Simulation summary

compound & space group & method & result \\
\hline
Y3Fe & Cmcm & r2SCAN meta-GGA & Fermi-level DOS projected onto Y 4d orbitals (per eV per Y atom) 0.69; Fermi-level DOS projected onto Fe 3d orbitals (per eV per Fe atom) 0.28 \\
Sr5Pd4 & C2/m & r2SCAN meta-GGA & Fermi-level DOS projected onto Sr 4d orbitals (per eV per Sr atom) 0.33; Fermi-level DOS projected onto Pd 4d orbitals (per eV per Pd atom) 0.070 \\
Ba4BiSe2 & I4_1/amd & r²SCAN+rVV10 & Fermi-level DOS projected onto Ba 5d orbitals (per eV per Ba atom) 0.60; Fermi-level DOS projected onto Bi 6s orbitals (per eV per Bi atom) 0.004; Fermi-level DOS projected onto Bi 6p orbitals (per eV per Bi atom) 0.029; Fermi-level DOS projected onto Se 4p orbitals (per eV per Se atom) 0.024 \\
Ni3Pd5 & P4/mmm & r2SCAN meta-GGA & Fermi-level DOS projected onto Ni 3d orbitals (per eV per Ni atom) 1.47; Fermi-level DOS projected onto Pd 4d orbitals (per eV per Pd atom) 0.58 \\
La3Rh7P4 & C2/m & r2SCAN meta-GGA & Fermi-level DOS projected onto La 5d orbitals (per eV per La atom) 0.42; Fermi-level DOS projected onto La 4f orbitals (per eV per La atom) 0.088; Fermi-level DOS projected onto Rh 4d orbitals (per eV per Rh atom) 0.72; Fermi-level DOS projected onto P 3p orbitals (per eV per P atom) 0.43 \\
Ca5YMg6 & Immm & r2SCAN meta-GGA & Fermi-level DOS projected onto Ca 3d orbitals (per eV per Ca atom) 0.72; Fermi-level DOS projected onto Y 4d orbitals (per eV per Y atom) 1.75 \\
RuRh2Pt6 & C2/m & r2SCAN meta-GGA & Fermi-level DOS projected onto Ru 4d orbitals (per eV per Ru atom) 1.78; Fermi-level DOS projected onto Rh 4d orbitals (per eV per Rh atom) 2.00; Fermi-level DOS projected onto Pt 5d orbitals (per eV per Pt atom) 1.12 \\
Mg3Sn2 & R-3c & r2SCAN meta-GGA & Fermi-level DOS projected onto Sn 5s orbitals (per eV per Sn atom) 0.016; Fermi-level DOS projected onto Sn 5p orbitals (per eV per Sn atom) 0.32 \\
Sc4AgAu2Zn & R-3m & r2SCAN meta-GGA & Fermi-level DOS projected onto Sc 3d orbitals (per eV per Sc atom) 0.82; Fermi-level DOS projected onto Ag 4d orbitals (per eV per Ag atom) 0.055; Fermi-level DOS projected onto Au 5d orbitals (per eV per Au atom) 0.095; Fermi-level DOS projected onto Zn 3d orbitals (per eV per Zn atom) 0.012 \\
Cu7Zn4Al & P-1 & r2SCAN meta-GGA & Fermi-level DOS projected onto Cu 3d orbitals (per eV per Cu atom) 0.079; Fermi-level DOS projected onto Zn 3d orbitals (per eV per Zn atom) 0.008; Fermi-level DOS projected onto Al 3p orbitals (per eV per Al atom) 0.39 \\
Ba3Zn2As2P2 & C2/m & r²SCAN+rVV10 & Fermi-level DOS projected onto Ba 5d orbitals (per eV per Ba atom) 0.090; Fermi-level DOS projected onto Zn 3d orbitals (per eV per Zn atom) 0.002; Fermi-level DOS projected onto As 4s orbitals (per eV per As atom) 0.014; Fermi-level DOS projected onto As 4p orbitals (per eV per As atom) 0.21; Fermi-level DOS projected onto P 3p orbitals (per eV per P atom) 0.031 \\
TiMnRhIr & F-43m & r2SCAN meta-GGA & Fermi-level DOS projected onto Ti 3d orbitals (per eV per Ti atom) 0.34; Fermi-level DOS projected onto Mn 3d orbitals (per eV per Mn atom) 0.089; Fermi-level DOS projected onto Rh 4d orbitals (per eV per Rh atom) 0.12; Fermi-level DOS projected onto Ir 5d orbitals (per eV per Ir atom) 0.099 \\
Mg14ZrAl & Amm2 & r2SCAN meta-GGA & Fermi-level DOS projected onto Zr 4d orbitals (per eV per Zr atom) 1.67; Fermi-level DOS projected onto Al 3p orbitals (per eV per Al atom) 0.33 \\
SrCa2Zn2Ga2 & R-3m & r2SCAN meta-GGA & Fermi-level DOS projected onto Sr 4d orbitals (per eV per Sr atom) 0.38; Fermi-level DOS projected onto Ca 3d orbitals (per eV per Ca atom) 0.47; Fermi-level DOS projected onto Zn 3d orbitals (per eV per Zn atom) 0.010; Fermi-level DOS projected onto Ga 4s orbitals (per eV per Ga atom) 0.008; Fermi-level DOS projected onto Ga 4p orbitals (per eV per Ga atom) 0.43 \\
Hf6Ni16Si7 & Fm-3m & r2SCAN meta-GGA & Fermi-level DOS projected onto Hf 5d orbitals (per eV per Hf atom) 0.55; Fermi-level DOS projected onto Ni 3d orbitals (per eV per Ni atom) 0.47; Fermi-level DOS projected onto Si 3p orbitals (per eV per Si atom) 0.27 \\
CuMn2O4 & Imma & r²SCAN+U & Fermi-level DOS projected onto Cu 3d orbitals (per eV per Cu atom) 0.027; Fermi-level DOS projected onto Mn 3d orbitals (per eV per Mn atom) 0.009; Fermi-level DOS projected onto O 2p orbitals (per eV per O atom) 0.009 \\
Ag7S2F2 & C2/m & r2SCAN meta-GGA & Fermi-level DOS projected onto Ag 4d orbitals (per eV per Ag atom) 0.028; Fermi-level DOS projected onto S 3p orbitals (per eV per S atom) 0.20; Fermi-level DOS projected onto F 2p orbitals (per eV per F atom) 0.009 \\
Y3Mg3IrPt2 & P-62m & r2SCAN meta-GGA & Fermi-level DOS projected onto Y 4d orbitals (per eV per Y atom) 0.94; Fermi-level DOS projected onto Ir 5d orbitals (per eV per Ir atom) 0.28; Fermi-level DOS projected onto Pt 5d orbitals (per eV per Pt atom) 0.14 \\
Zr6ZnS2 & Pnnm & r2SCAN meta-GGA & Fermi-level DOS projected onto Zr 4d orbitals (per eV per Zr atom) 0.92; Fermi-level DOS projected onto Zn 3d orbitals (per eV per Zn atom) 0.029; Fermi-level DOS projected onto S 3p orbitals (per eV per S atom) 0.050 \\
HfTi2Ni2Pd2As4 & Pm & r2SCAN meta-GGA & Fermi-level DOS projected onto Hf 5d orbitals (per eV per Hf atom) 0.21; Fermi-level DOS projected onto Ti 3d orbitals (per eV per Ti atom) 0.40; Fermi-level DOS projected onto Ni 3d orbitals (per eV per Ni atom) 0.14; Fermi-level DOS projected onto Pd 4d orbitals (per eV per Pd atom) 0.082; Fermi-level DOS projected onto As 4s orbitals (per eV per As atom) 0.004; Fermi-level DOS projected onto As 4p orbitals (per eV per As atom) 0.062 \\
Y3HfSb4 & P2/c & r²SCAN+rVV10 & Fermi-level DOS projected onto Y 4d orbitals (per eV per Y atom) 0.33; Fermi-level DOS projected onto Hf 5d orbitals (per eV per Hf atom) 0.69; Fermi-level DOS projected onto Sb 5s orbitals (per eV per Sb atom) 0.003; Fermi-level DOS projected onto Sb 5p orbitals (per eV per Sb atom) 0.090 \\
La6Sb2Te3S & C2/m & r²SCAN+rVV10 & Fermi-level DOS projected onto S 3p orbitals (per eV per S atom) 0.030 \\
Ru2O5 & C2/c & r2SCAN meta-GGA & Fermi-level DOS projected onto Ru 4d orbitals (per eV per Ru atom) 0.087; Fermi-level DOS projected onto O 2p orbitals (per eV per O atom) 0.038 \\
HoCoGe & Pnma & r2SCAN meta-GGA & Fermi-level DOS projected onto Ho 5d orbitals (per eV per Ho atom) 0.70; Fermi-level DOS projected onto Co 3d orbitals (per eV per Co atom) 1.19; Fermi-level DOS projected onto Ge 4s orbitals (per eV per Ge atom) 0.027; Fermi-level DOS projected onto Ge 4p orbitals (per eV per Ge atom) 0.43 \\